## a-Al2O3 (7.2 OH/nm²), Cl atom (bonded to Hf; accepting an H bond from O; Cl-Hf 2.47 Å; one of 2 alike) of intact adsorbed HfCl4, adsorbate coverage of 0.90 per nm²
r2SCAN ΔSCF on r2SCAN+rVV10 geometries results
remark: not checked against measurements; one small patch, and a learned potential made the glass; the surface is metastable, as it has a lower form; a bond of the surface opens
Cl 2p3/2 core-electron binding energy shift (ΔCEBE) relative to Cl bound to Hf in an isolated HfCl4 molecule: -3.24 eV
Cl 2p3/2 CLS in the initial-state approximation, relative to Cl bonded to Hf in isolated HfCl4 molecules: -2.30 eV
final-state term of ΔBE(Cl 2p3/2) vs. gas-phase HfCl4 (reference Cl bonded to Hf): -0.94 eV

## proton bound to O at the 180° domain wall on (100) in tetragonal PbTiO3, a and b fixed to the SrTiO3 lattice, q = +1, defect site (0.5, 0.5, 0) in the paraelectric reference cell, 65 Å² of wall per defect
PBEsol on r2SCAN+rVV10 geometries results
remark: not checked against measurements; uncorrected for its images' field, which can attract the wall
defect–wall interaction energy, with attraction counted as positive: 0.151 eV
abs(ΔE) between the two domains: 0.001 eV